## CaFe2B6 in Immm
r2SCAN results
V/N: 9 A^3/atom

## TlAg3Cl2F6 in C2/m
r2SCAN results
V/N: 17 A^3/atom

## ZrBr$_{2}$Cl$_{2}$ in P2/c
r2SCAN+rVV10 results
V/N: 30 A^3/atom

## Sr2NiPd2 in Immm
r2SCAN results
V/N: 22 A^3/atom

## PdSe$_{2}$Br$_{6}$ in P-1
r2SCAN+rVV10 results
V/N: 30 A^3/atom

## Ti$_{4}$Fe$_{3}$Co in Pmmm
r2SCAN results
V/N: 13 A^3/atom

## Cu4Au3Al in P4/mmm
r2SCAN results
V/N: 14 A^3/atom

## C$_{14}$H$_{12}$BrNO$_{2}$ in Pc
r2SCAN+rVV10 results
V/N: 10 A^3/atom

## NbV$_{4}$Mn$_{5}$ in P4/mmm
r2SCAN results
V/N: 14 A^3/atom

## W4Cr in I4/m
r2SCAN results
V/N: 15 A^3/atom

## Cs$_{2}$LiMoF$_{6}$ in Fm-3m
r2SCAN+U results
V/N: 16 A^3/atom

## YNiCuAl in R3m
r2SCAN results
V/N: 17 A^3/atom

## Sc$_{2}$PtAl$_{3}$ in R-3m
r2SCAN results
V/N: 17 A^3/atom

## ordered W$_{0.25}$Mo$_{0.75}$ in Cm
r2SCAN results
V/N: 16 A^3/atom

## CaLaON in Pbcm
r2SCAN results
V/N: 19 A^3/atom

## Na$_{2}$AgNpSe$_{4}$ in P2/m
r2SCAN results
V/N: 25 A^3/atom